Computed values

YAgZn$_4$ in F$\bar{4}$3m | r²SCAN | average Y Bader charge 1.60 e | average Ag Bader charge -0.36 e | average Zn Bader charge -0.31 e
Gd2Zr2O7 in P21/c | r²SCAN | average Gd Bader charge 2.16 e | average Zr Bader charge 2.64 e | average O Bader charge -1.37 e
YPd$_{15}$In$_4$ in P4/mmm | r²SCAN | average Y Bader charge 1.73 e | average Pd Bader charge -0.34 e | average In Bader charge 0.85 e
Ni$_7$Ge in P$\bar{6}$m2 | r²SCAN | average Ni Bader charge -0.02 e | average Ge Bader charge 0.17 e
Ba$_2$LaBiO$_6$ in Fm$\bar{3}$m | r²SCAN | average Ba Bader charge 1.61 e | average La Bader charge 2.10 e | average Bi Bader charge 2.60 e | average O Bader charge -1.32 e
Sb in Pm-3m | r2SCAN+rVV10 | average Sb Bader charge 0.00 e
Ti$_2$Cu$_3$Ga$_3$ in Pmmm | r²SCAN | average Ti Bader charge 1.30 e | average Cu Bader charge -0.44 e | average Ga Bader charge -0.42 e
antiperovskite Mn$_3$InN | r²SCAN | average Mn Bader charge 0.74 e | average In Bader charge -0.55 e | average N Bader charge -1.67 e
C$_6$H$_4$N$_2$S$_3$ in Cc | r2SCAN+rVV10 | average C Bader charge 0.19 e | average H Bader charge 0.13 e | average N Bader charge -1.26 e | average S Bader charge 0.29 e
Mn$_2$FeGe$_3$ in Cmmm | r²SCAN | average Mn Bader charge 0.35 e | average Fe Bader charge 0.05 e | average Ge Bader charge -0.25 e
Zr$_5$Zn$_3$In in P6$_3$/mcm | r²SCAN | average Zr Bader charge 0.88 e | average Zn Bader charge -1.25 e | average In Bader charge -0.65 e
Bi$_{2}$Ag$_{3}$K$_{2}$Rb in R$\bar{3}$m | r2SCAN+rVV10 | average Rb Bader charge 0.74 e | average K Bader charge 0.75 e | average Ag Bader charge -0.23 e | average Bi Bader charge -0.77 e
Mo$_5$C$_2$ in C2/c | r²SCAN | average Mo Bader charge 0.64 e | average C Bader charge -1.59 e
Sc4Rh7Ge6 in Im-3m | r²SCAN | average Sc Bader charge 1.67 e | average Rh Bader charge -0.80 e | average Ge Bader charge -0.18 e
La$_2$RhIrGa in P4/nmm | r²SCAN | average La Bader charge 1.45 e | average Rh Bader charge -0.84 e | average Ir Bader charge -1.75 e | average Ga Bader charge -0.30 e
C10H22N2O in C2/c | r2SCAN+rVV10 | average C Bader charge 0.15 e | average H Bader charge 0.09 e | average O Bader charge -1.28 e | average N Bader charge -1.12 e